Simulation summary

Q: What does PBEsol give for H-site O in LaH2F in P6/mmm (4.17% O substitution) (remark: doubtful)?
A: The cell spin magnetic moment is 0.488 μB and the largest atomic spin magnetic moment is 0.022 μB.

Q: What does revPBE+D3 give for a freestanding sheet of BiSbI6 in R3 (2-layer slab)?
A: The conduction-band effective mass is 0.40 m_0.

Task: estimate the Stillinger-Weber (force field) result for ordered HgTe0.5Se0.5 in P-4m2.
Answer: Voigt–Reuss–Hill shear modulus 16.10 GPa, Hill-averaged Young's modulus 43.29 GPa, mixing energy relative to HgTe and HgSe in the F-43m structure 8.210 meV/atom, Poisson's ratio (Hill) 0.345, longitudinal sound velocity v_l (polycrystalline) 2.881 km/s and transverse elastic wave velocity in the polycrystal 1.403 km/s

Task: estimate the PBEsol result for W substituting for V in VFeBi in F-43m (1 in 8) (remark: doubtful: the moment doesn't fit the electron count, so bands are partly filled on this k-mesh).
Answer: cell spin magnetic moment 0.778 μB and largest atomic spin magnetic moment 0.233 μB

Q: What does PBE give for a neutral H interstitial in NaLiNb2O6 in R3 (40-atom cell, from the pure elements)?
A: The E_form is 1.3 eV.

Task: estimate the PBEsol result for the (0001) surface of hexagonal Na3Bi in P63/mmc (4.8 Å film).
Answer: γ_surf 0.3 J m⁻²

Task: estimate the PBE0 result for rock-salt ZnO in Fm-3m.
Answer: computed E_gap 3.4 eV
In the lab, ZnO (phase not stated) shows a band gap of 3.4 eV (intrinsic, undoped).

Q: What does LDA give for AuNaO2(100) surface in C2/m (8.9 Å thick film)?
A: The EA is 5.1 eV.

Task: estimate the LDA result for CaMgCo4O8 in Amm2 (remark: doubtful: the cell and its end members may not have kept one structure).
Answer: mixing energy relative to CaCo2O4 and MgCo2O4 in the Cmcm structure 6.077 meV/atom

Task: estimate the B3LYP result for Ge-site Bi (site 1 of 5) in ordered Ge2.5Si0.5N4 in Pm (1 out of 10).
Answer: computed ε(lowest unoccupied) − ε(highest occupied) 0.000 eV

Task: estimate the PBE result for WZnO4(010) surface in P2/c (11.6 Å thick film).
Answer: VBM depth below vacuum 7.2 eV

Task: estimate the GFN1-xTB (tight binding) result for GeSi3 in C2/m.
Answer: average volume per atom 22 Å^3/atom